When CsNpPdSe3 (Cmcm, No. 63) is calculated with r2SCAN+rVV10, the magnetic moment is 0.4 μB per atom.

When AlFe8TaZr2 (R3m, No. 160) is calculated with r²SCAN, the magnetic moment is 1.3 μB per atom.

We ran r2SCAN+rVV10 on KCePo2 (R-3m) and found that its magnetic moment is 0.0 μB per atom.

We ran r²SCAN on Al4Au3La2Ti (P-4m2, No. 115) and found that its magnetic moment is 0.0 μB per atom.